Simulation summary

## CaB2C2 in I4/mcm, (100) surface, 8.0 Å film
revTPSS results
E_vac − E_VBM: 5.01 eV